Computed values

When W (110) deposited on anti-CdI2-type Ta2C (0001) is calculated with r²SCAN+rVV10, the work of separation is 5.92 J/m², the work of adhesion (at most twice the metal's surface energy) is 5.92 J/m², the contact angle is 59.1 degrees and the spacing is 2.41 Å.
When a Sn (110) (I41/amd)/ZrN (100) (Fm-3m) stack is calculated with r²SCAN+rVV10, the work of separation is 1.40 J/m², the shortest distance across is 2.73 Å and the contact potential is 2.37 eV.
When a CaF2 (110) (Fm-3m)/AgCuS (010) (Cmcm) stack, fit 2 is calculated with r²SCAN+rVV10, the work of separation is 0.265 J/m², the shortest distance across is 2.86 Å and the interface dipole is -0.235 eV.
We ran r²SCAN+rVV10 on a MgF2 (100) (P42/mnm)/KZnF3 (100) (Pm-3m) stack and found that its work of separation is 0.757 J/m², its shortest distance across is 1.88 Å and its interface dipole is 1.20 eV.
When I41/amd TiO2(101) on I4/mcm Ba3SiO5(110) is calculated with r²SCAN+rVV10, the work of separation is 1.61 J/m², the shortest distance across is 1.78 Å and the interface dipole is 3.01 eV.
We ran r²SCAN+rVV10 on a Co2MnSi (110) (Fm-3m)/LaGaO3 (100) (Pnma) stack (remark: this method failed a lab check: work of separation) and found that its work of separation is 1.58 J/m².
We ran r²SCAN+rVV10 on a BiOI (001) (P4/nmm)/ScAlN2 (010) (Pmc21) [wurtzite (10-10)] stack and found that its work of separation is 0.489 J/m², its shortest distance across is 3.08 Å and its interface dipole is 0.853 eV.
We ran r²SCAN+rVV10 on P-3m1 BaMg2As2(0001) on P63/mmc GaSe(0001) and found that its work of separation is 0.303 J/m², its shortest distance across is 3.18 Å and its interface dipole is -0.00224 eV.